{"compound": "Ga₄Mn", "space_group": "Im3̄m, no. 229", "method": "GGA-PBEsol", "ΔHf [eV per atom]": -0.21}
{"compound": "Cu2O", "space_group": "R-3m", "system": "-1.2% uniaxial strain along [1-100]", "method": "GGA-PBEsol", "mean lateral strain ε_lat [%]": 0.600}
{"compound": "hafnium germanate", "space_group": "P4̄m2, no. 115", "method": "GGA-PBE", "remark": "doubtful", "reciprocal of the direction-averaged inverse hole effective mass [m₀]": 1.657}
{"compound": "ordered LiTa₀.₅Nb₀.₅O₃", "space_group": "R3̄, no. 148", "system": "+1% biaxial strain parallel to (101̄0)", "method": "HSE06@PBE", "computed band-gap energy [eV]": 4.66}
{"compound": "ordered In₀.₇₅Ga₀.₂₅Te₀.₅Se₀.₅", "space_group": "P3m1, no. 156", "method": "PET-OMAD-S+D3(BJ) (machine-learned potential)", "bulk modulus [GPa]": 33}
{"compound": "CdSnO2", "space_group": "P4mm", "method": "LDA+U", "computed minimum direct energy gap [eV]": 0.899}
{"compound": "TiMoN2", "space_group": "Pmm2", "method": "MACE-MPA-0 (machine-learned potential)", "lowest Γ-point phonon frequency excluding acoustic modes (imaginary reported as negative) [cm-1]": 195.2}
{"compound": "LiNiGaCl6", "space_group": "P-31c", "method": "r²SCAN", "remark": "not the ground state", "density ρ [g/cc]": 3.352, "avg. NN distance rNN [angstrom]": 2.400, "length of lattice vector a [angstrom]": 6.036, "c lattice constant [angstrom]": 10.93, "⟨d⟩ from the Ni site to its 6 NNs [angstrom]": 2.439}
{"compound": "AlLa₂NiO₆", "space_group": "P4/mmm, no. 123", "method": "PET-OMat-S (machine-learned potential)", "bulk modulus [GPa]": 174}
{"compound": "CrN₂Nb", "space_group": "R3̄m, no. 166", "method": "GGA-PBE", "remark": "doubtful: it includes the strain energy of another functional's geometry", "ΔHf [eV per atom]": -0.69}
{"compound": "Cu₂MgO₅Zn₂", "space_group": "R3m, no. 160", "method": "GGA-PBE", "density ρ [g/cc]": 4.977, "avg. NN distance rNN [angstrom]": 1.972, "length of lattice vector a [angstrom]": 3.248, "c lattice constant [angstrom]": 39.69, "⟨d⟩ from the Cu site to its 4 NNs [angstrom]": 1.988}
{"compound": "In2Ga2P3As", "space_group": "Pm", "method": "GGA-PBEsol", "ΔHf [eV per atom]": -0.26}
{"compound": "stannite Ag₂SnTe₄Zn", "system": "[001] axis strained uniaxially by -4.5%", "method": "GGA-PBE", "average volume per atom [Å³ per atom]": 33.3}
{"compound": "CoRh", "space_group": "P4/mmm, no. 123", "system": "3 GPa", "method": "GGA-PBE", "average volume per atom [Å³ per atom]": 12.5}
{"compound": "Cd4ZnSe5", "space_group": "Imm2", "method": "Stillinger-Weber (force field)", "lowest Γ-point phonon frequency excluding acoustic modes (imaginary reported as negative) [cm-1]": 60.42}
{"compound": "Re₂S₃Se₃W", "system": "ultrathin sheet", "method": "GGA-PBE", "remark": "doubtful", "E_vac − E_CBM [eV]": 4.21}
{"compound": "ordered Ge₁.₅Si₁.₅N₄", "space_group": "P31c, no. 159", "system": "+1% biaxial strain parallel to (0001)", "method": "GGA-PBEsol", "reciprocal of the direction-averaged inverse hole effective mass [m₀]": 1.340, "elastic strain energy [meV per atom]": 2.792, "avg. in-plane stress (+ = tension) [GPa]": 4.068}
{"compound": "Si", "space_group": "C2/m", "system": "-0.8% biaxial strain in the (001) plane", "method": "GGA-PBEsol", "computed band-gap energy [eV]": 0.21, "measured": "unstrained Si (α): band gap 1.1 eV"}
{"compound": "HfPd₄Si", "space_group": "Pmmn, no. 59", "method": "WC", "computed band-gap energy [eV]": 0.00}
{"compound": "CrLiNaO₄", "space_group": "Cmcm, no. 63", "system": "shear strain of +6.75% between the [001] and [100] directions", "method": "optB88-vdW", "computed band-gap energy [eV]": 2.53}
{"compound": "CuKNiO₂", "space_group": "Cmcm, no. 63", "method": "PBE+U", "average volume per atom [Å³ per atom]": 14.9}
{"compound": "Al₂O₆SrZr", "space_group": "P4/mmm, no. 123", "system": "6 GPa", "method": "r²SCAN+D3(BJ)", "average volume per atom [Å³ per atom]": 9.7}
{"compound": "Nb₂O₁₀TaV", "space_group": "Pm, no. 6", "method": "PET-OMat-S (machine-learned potential)", "remark": "doubtful: it relaxed to a cell whose proportions differ from the given one's by over 8%", "average volume per atom [Å³ per atom]": 17.7}
{"compound": "ZrSi", "space_group": "Cmmm", "method": "GGA-PBE", "DOS near EF (about ±0.2 eV) [states/eV per atom]": 0.490}